Calculated properties

At the r2SCAN level, the (201) Ca2Ge7O16 surface (space group P-4b2) (terminated by O over Ge, from the bulk band edges) shows an ionization potential of 7.2 eV. At the HSE06 level, the (010) SmCuS2 surface (space group P2_1/c) (terminated by Sm over S, from the bulk band edges) (remark: 4f levels left out) shows an electron affinity of 1.8 eV. At the r2SCAN level, the (101) Fe7Si surface (space group I4/mmm) (terminated by Fe over Si) shows a work function of 4.1 eV. At the r2SCAN level, the V_Zn⁰ defect in AgZn2GaSe4 (space group I-42m) (zinc-rich environment) shows a defect formation energy of 3.1 eV. According to r2SCAN+rVV10, the (121) BaGa2As2 surface (space group P2_1/c) (terminated by Ga over Ga and BaGaAs, from the bulk band edges) has an electron affinity of 2.5 eV. At the DD-RSH-CAM level, the S_F defect in fluoroperovskite cesium calcium fluoride (remark: further charges may be stable) shows a transition level above valence band (+3/+2) of 4.69 eV, a transition level below conduction band (+3/+2) of 8.21 eV, a transition level above valence band (+2/+1) of 4.95 eV, a transition level below conduction band (+2/+1) of 7.95 eV, a transition level above valence band (+1/0) of 5.95 eV and a transition level below conduction band (+1/0) of 6.95 eV. According to r2SCAN+rVV10, the (0001) 2Ha-tantalum diselenide surface (terminated by Se over Ta) has a moment within spheres of topmost atoms (Ta) of 0.27 μB. At the r2SCAN+rVV10 with HSE06 band edges level, the V_As defect in As2SeS2 (space group P2_1/c) (on the 4e position, fractional coordinates 0.29, 0.67, 0.98) shows a transition level above valence band (+1/-1) of 0.91 eV, a transition level below conduction band (+1/-1) of 0.88 eV, a transition level above valence band (-1/-3) of 1.53 eV and a transition level below conduction band (-1/-3) of 0.27 eV.